Crystal; Symmetry; Functional; net magnetic moment μ [μ_B/atom]
MnRhB2; P21/c; r2SCAN; 0.74